* Y-Ag-In compound YAg₄In (space group Cmmm, #65): LDA density of states within about 0.2 eV of the Fermi level 0.463 states/eV per atom
* TaPtSe₄ (tantalum platinum selenide) (space group P2/m, #10): HSE06+D3(BJ) density of states within about 0.2 eV of the Fermi level 0.333 states/eV per atom
* Sc₃CoGa₃Ge₂ (scandium cobalt gallium germanide) (space group P6̄2m, #189): MS-B86bl density of states within about 0.2 eV of the Fermi level 0.291 states/eV per atom
* La₆In₂C (lanthanum indium carbide) (space group Fm3̄m, #225), P = 3 GPa: r2SCAN density of states within about 0.2 eV of the Fermi level 0.931 states/eV per atom
* Ti-Cu-Ru compound Ti₂Cu₃Ru (space group Cmmm, #65): BEEF-vdW density of states within about 0.2 eV of the Fermi level 0.968 states/eV per atom
* ordered SbGaS₁.₅Te₁.₅ (space group R3m, #160): vdW-DF-cx density of states within about 0.2 eV of the Fermi level 0.094 states/eV per atom
* FePt4Ni4 (space group I4/mmm), -1.6% uniaxial strain along [100]: PBEsol density of states within about 0.2 eV of the Fermi level 0.957 states/eV per atom, spin polarisation near the Fermi level -23.91 %, largest spin moment on one atom 2.946 μB, energy relative to the unstrained cell 3.187 meV/atom, uniaxial stress, positive in tension -5.065 GPa
* Au6Si (space group R-3): HISS density of states within about 0.2 eV of the Fermi level 0.208 states/eV per atom
* V-W-Mo compound V₂WMo₂ (space group R3̄m, #166): HSE06 density of states within about 0.2 eV of the Fermi level 0.452 states/eV per atom
* Hf-Ru-Zn compound Hf₄Ru₃Zn (space group P4/mmm, #123), P = 4 GPa: AM05 density of states within about 0.2 eV of the Fermi level 0.266 states/eV per atom
* Ba₃TaSe₆ (barium tantalum selenide) (space group C2/m, #12): TM density of states within about 0.2 eV of the Fermi level 0.687 states/eV per atom
* Pt-Pd-Ni compound Pt₃PdNi₄ (space group Pmm2, #25): HSE06 density of states within about 0.2 eV of the Fermi level 0.394 states/eV per atom, spin polarisation near the Fermi level -36.59 %, largest spin moment on one atom 1.316 μB
* Y2AuPd3 (space group P4mm): HISS (remark: doubtful) density of states within about 0.2 eV of the Fermi level 0.297 states/eV per atom
* Sc₂TiNbGe₂ (scandium titanium niobium germanide) (space group P4̄m2, #115), +3% isotropic strain within the (001) plane: HSE06 density of states within about 0.2 eV of the Fermi level 0.375 states/eV per atom
* Pb-Sn compound Pb₅Sn₃ (space group P4/mmm, #123): HSE06 (remark: doubtful) density of states within about 0.2 eV of the Fermi level 0.369 states/eV per atom
* Ca₆AlSnO₂ (calcium aluminum tin oxide) (space group Fm3̄m, #225): PBEsol density of states within about 0.2 eV of the Fermi level 0.623 states/eV per atom
* TaTi₃C₂Si₂ (space group Pmm2, #25), P = 6 GPa: PBEsol (remark: doubtful: the average over energy may be far from the value at the Fermi level itself, and can even change the other way) density of states within about 0.2 eV of the Fermi level 0.542 states/eV per atom
* Sc₃Te₂Se₂ (space group C2/m, #12): r2SCAN+rVV10 density of states within about 0.2 eV of the Fermi level 0.329 states/eV per atom
* Mo₂WPd₃AlGe₂ (space group Pm, #6): HSE06 density of states within about 0.2 eV of the Fermi level 0.476 states/eV per atom
* V-Co-Pt compound VCo₂Pt (space group P4/mmm, #123): optB86b-vdW+SOC (remark: doubtful) density of states within about 0.2 eV of the Fermi level 0.669 states/eV per atom, largest spin moment on one atom 0.749 μB, largest orbital moment on one atom, in size 0.034 μB
* Cu₃CS₄ (space group I4̄2m, #121): r2SCAN density of states within about 0.2 eV of the Fermi level 0.628 states/eV per atom
* Rh-Ga compound Rh₃Ga (space group Fm3̄m, #225): LDA (VWN) density of states within about 0.2 eV of the Fermi level 2.171 states/eV per atom, mean Fermi velocity 1.516 10⁵ m/s, largest spin moment on one atom 0.000 μB
* Ru7Al3 (space group C2/m), on the lattice of Ru7Ga3: HSE12s density of states within about 0.2 eV of the Fermi level 0.384 states/eV per atom
* ordered LuTe₀.₅S₀.₅ (space group P6₃/mmc, #194): PBEsol density of states within about 0.2 eV of the Fermi level 0.225 states/eV per atom, shear modulus (Hill average) 50.15 GPa, Young's modulus (Hill average) 127.0 GPa, energy relative to the R-3m structure -55.41 meV/atom, Poisson's ratio (Hill average) 0.266, longitudinal speed of sound in a polycrystal 4.049 km/s